Calculated properties

## ZnAl4As4S (No. 160)
MACE-MPA-0+D3(BJ) (machine-learned potential) results
average volume per atom: 22.2 Å³ per atom